DFT results

[HSE06] MgNi₂P₂ [I4/mmm], (1 0 0) surface plane, 5.7 Å film: computed band-gap energy = 0.00 eV
[HSE06] MgBeSnPbP4 [I-4]: computed band-gap energy = 1.36 eV
[r2SCAN+D3(BJ)-ATM] Mg₄PtCu [I422], (1 0 0) surface plane, 9.6 Å film: computed band-gap energy = 0.00 eV
[TASK] GdCo₂B₂ [I4/mmm]: computed band-gap energy = 0.00 eV
[LDA] CsTlZn₂Sb₂ [P3̄m1], (112̄0) surface plane, 6.8 Å film: computed band-gap energy = 0.39 eV
[HISS] Ir4Co5 [I4/mmm], (110) surface, 11.0 Å film: computed band-gap energy = 0.00 eV
[HSE06] MnFe₄ [Fmmm], (0 0 1) surface plane, 9.9 Å film: computed band-gap energy = 0.00 eV
[HSE06] Th₃NpO₄Se₄ [I4mm] (remark: doubtful): computed band-gap energy = 0.00 eV
[PBEsol+DMFT] V₂AuS₄ [Imm2], (1 1 0) surface plane, 9.2 Å film: computed band-gap energy = 0.00 eV
[r²SCAN] Cu₂AgAuGa₄O₈ [C2/m]: computed band-gap energy = 0.99 eV
[PBEsol] Ta₃In, slab cut parallel to the (110) plane, about 7 Å thick, with Cd for the outermost In: computed band-gap energy = 0.00 eV
[PBEsol] Rh₂CuAl₈ [C2/m], (0 1 0) surface plane, 13.6 Å film: computed band-gap energy = 0.00 eV